HfB₁₂ (Fm-3m); PBE; formation enthalpy -0.2 eV atom⁻¹
Ti₂W₃C₅ (P-6m2), spin-paired calculation; r2SCAN; formation enthalpy -0.5 eV atom⁻¹
CuMnFeTe₃ (Cc); r2SCAN; formation enthalpy -0.2 eV atom⁻¹
LiLuTeSe (R3m); HSE06; formation enthalpy -1.6 eV atom⁻¹